DFT results

K4CdCl6(11-20) surface in R-3c (2 K termination above 2 Cl, from the bulk band edges) was studied in HSE06 hybrid DFT, where its ionization energy equals 6.84 eV.
BaTi2O5(1 0 0) surface in Pnma (Ba termination above O and O, from the bulk band edges) was studied in HSE06 hybrid DFT, where its ionization energy equals 5.68 eV.
A (0 1 0) slab of matteuccite (NaHSO4·H2O) (O (out of HO) termination above H (out of HO) and H, from the bulk band edges) was studied in HSE06 hybrid DFT, where its ionization energy equals 8.72 eV.
Within r²SCAN+rVV10, ordered CdTe0.5Se0.5(0 0 1) surface in P-4m2 (half a plane of Cd termination above Te, from the bulk band edges) is found to have an ionization energy of 5.36 eV.
Within HSE06 hybrid DFT, Ca2Ta2O7(0 1 0) surface in Cmc21 (CaO termination above O, from the bulk band edges) is found to have an ionization energy of 7.60 eV.
Within r²SCAN+U, SrNi(SeO4)2(0001) surface in R-3 (half a plane of Sr termination above O, from the bulk band edges) is found to have an ionization energy of 5.98 eV.
Cu2CdGeSe2S2(1 0 0) surface in C2 (half a plane of Cu termination above SeS, from the bulk band edges) was studied in HSE06 hybrid DFT, where its ionization energy equals 5.37 eV.
A (1 0 -1) slab of kermesite (Sb2OS2) (S termination above S and 2 Sb, from the bulk band edges) was studied in HSE06 hybrid DFT, where its ionization energy equals 5.64 eV.
The (101) surface of chalcopyrite AgGaS2 in I-42d (ending in S over Ga, from the bulk band edges) was studied in r2SCAN meta-GGA, where its ionization energy equals 6.13 eV.
TeSe2(10-17) surface in R-3m (Se termination above Te, from the bulk band edges) was studied in HSE06 hybrid DFT, where its ionization energy equals 5.36 eV.
ordered FeSe1.5S0.5(0 0 1) surface in Pm (Se termination above Fe and S, from the bulk band edges) was studied in r2SCAN meta-GGA, where its ionization energy equals 5.08 eV.
Within HSE06 hybrid DFT, the (100) surface of TlBi2Cl7 in P-1 (ending in Cl over Tl and Cl, from the bulk band edges) is found to have an ionization energy of 7.41 eV.
Within r2SCAN meta-GGA, the (11-20) surface of BaBPO5 in P3221 (ending in 2 O over 2 O, Ba2P2, 2 O, B, O, 2 O and 2 O, from the bulk band edges) is found to have an ionization energy of 7.15 eV.
Within r²SCAN+U, the (101) surface of Ba3Fe2O6 in I4/mmm (ending in FeO over O, from the bulk band edges) is found to have an ionization energy of 4.52 eV.
Within HSE06 hybrid DFT, the (001) surface of BaNi2S4 in P21/m (ending in half a plane of BaS over S, from the bulk band edges) is found to have an ionization energy of 5.17 eV.
ordered Hg0.25Cd0.75Te(1 1 0) surface in I-42m (HgCdTe2 termination above Cd2Te2, from the bulk band edges) was studied in r²SCAN+rVV10, where its ionization energy equals 5.43 eV.
Within HSE06 hybrid DFT, beta-cristobalite SiO2(1 1 0) surface in Fd-3m (half a plane of O termination above SiO, from the bulk band edges) is found to have an ionization energy of 11.29 eV. In the lab, SiO2 (amorphous) shows an ionisation energy of 9.4 eV.
Within HSE06 hybrid DFT, Ho2Cu(SO4)2(TeO3)2(0 1 0) surface in P-1 (O termination above O and Te, from the bulk band edges) (remark: 4f levels left out) is found to have an ionization energy of 8.36 eV.
Within r2SCAN meta-GGA, Ag3AuS2(10-11) surface in R32 (Ag termination above S, from the bulk band edges) is found to have an ionization energy of 5.76 eV.
Within r²SCAN+rVV10, SrLaAgTe3(0 0 1) surface in Cmcm (half a plane of SrAgTe termination above Te, from the bulk band edges) is found to have an ionization energy of 5.13 eV.
Within r2SCAN meta-GGA, CuSnIrS4(1 0 1) surface in Imma (Sn termination above Cu, from the bulk band edges) is found to have an ionization energy of 4.29 eV.
As2SeS2(1 1 0) surface in P21/c (half a plane of S termination above As, half a plane of S, As, S, As, half a plane of S and Se, from the bulk band edges) was studied in HSE06 hybrid DFT, where its ionization energy equals 6.02 eV.
Within HSE06 hybrid DFT, the (001) surface of CaHfS3 in Pnma (ending in 2 S over S, from the bulk band edges) is found to have an ionization energy of 6.46 eV.
Within HSE06 hybrid DFT, La3GaO6(1 1 0) surface in Cmc21 (O termination above La, O and Ga, from the bulk band edges) is found to have an ionization energy of 5.71 eV.
CoSc7I12(10-10) surface in R-3 (I termination above I, I (out of ScI), Sc (out of ScI), I, Sc, I, I, Sc and CoSc, from the bulk band edges) was studied in HSE06 hybrid DFT, where its ionization energy equals 4.62 eV.
Within r2SCAN meta-GGA, Pd2OCl2(1 0 1) surface in I41/amd (Cl termination above Pd, from the bulk band edges) is found to have an ionization energy of 6.62 eV.
Within HSE06 hybrid DFT, LiMg4Os2H13(0001) surface in P63/mmc (MgH3 termination above Os, from the bulk band edges) is found to have an ionization energy of 5.95 eV.
Within r²SCAN+rVV10, CdI2-type GeI2(0001) surface in P-3m1 (I termination above Ge, from the bulk band edges) is found to have an ionization energy of 5.89 eV.
Within HSE06 hybrid DFT, Zn2SiO4(0 1 0) surface in Pbca (O termination above Zn, from the bulk band edges) is found to have an ionization energy of 8.91 eV.
Within HSE06 hybrid DFT, Rb3AuPb4(1 1 0) surface in Pmmn (half a plane of Rb termination above Rb and Pb, from the bulk band edges) is found to have an ionization energy of 2.46 eV.
The (310) surface of AgNbO(SeO3)2 in Cmcm (ending in OSe (out of O2Se) over 2 O, half a plane of Ag, Se, 2 O, O (out of O2Se) and Nb2O2, from the bulk band edges) was studied in r²SCAN+rVV10, where its ionization energy equals 5.45 eV.
Within r²SCAN+rVV10, SrGa2Se4(0 0 1) surface in Cccm (half a plane of Sr termination above Se, from the bulk band edges) is found to have an ionization energy of 4.46 eV.